Computed values

H interstitial near the SiO2/Si(001) interface (model 2), 7.3 Å into the Si from interface 1, bonded to 2 Si at charge +1, bonded to 1 Si at charge -1
functional: HISS
remark: one site in one model; its depth differs with its charge; the same calculation in HSE06 missed its lab check
+1/-1 CTL with respect to the VBM of Si: 1.07 eV